Task: estimate the r²SCAN result for the (102) surface of ScVRu2 (P4/mmm).
Answer: work function 4.37 eV

Q: What does r²SCAN give for the (111) surface of Pt4CuAl (Cmmm)?
A: The work function is 4.90 eV.

Q: What does r²SCAN give for the (114) surface of Al₂CoFe (I4/mmm, No. 139)?
A: The work function is 4.28 eV.

Q: What does r²SCAN give for the (110) surface of AgCa₃O (Pm3̄m, No. 221)?
A: The work function is 2.79 eV.

Task: estimate the r²SCAN result for the (112) surface of CoNbP (Pnma, No. 62).
Answer: work function 4.41 eV

Q: What does GGA-PBEsol give for the (001) surface of ZrTiSi (I4/mmm)?
A: The work function is 3.30 eV.

Task: estimate the r2SCAN+D4 result for the (112̄3) surface of TaLu₂S₆ (P3̄1m, No. 162).
Answer: work function 6.28 eV

Q: What does r²SCAN give for the (201̄) surface of NiSc₂Si₂ (C2/m, No. 12)?
A: The work function is 3.18 eV.

Task: estimate the r²SCAN result for the (210) surface of RuMo₃ (Pm3̄n, No. 223).
Answer: work function 4.43 eV

Q: What does r²SCAN give for the (110) surface of InTiRh₂ (I4/mmm, No. 139)?
A: The work function is 3.92 eV.

Task: estimate the r²SCAN result for the (013) surface of dicobalt silicide (Pnma, No. 62).
Answer: work function 4.83 eV

Q: What does r²SCAN give for the (213) surface of hafnium dinitride (I4/mcm, No. 140)?
A: The work function is 2.57 eV.